According to r2SCAN+SOC, Tl substituting for In in NbIn (space group I4/mmm) (1 in 12) (remark: doubtful: the cells may differ in a second way, such as a distortion that only some of them made, so their differences needn't come from the stated change) has an average DOS within approximately ±0.4 eV of the Fermi level of 0.578 states/eV per atom. At the DFT-PBEsol level, the point defect Ag_Nb in Ir3Nb (space group No. 221) (12.5% Ag) shows an average DOS within approximately ±0.4 eV of the Fermi level of 0.595 states/eV per atom.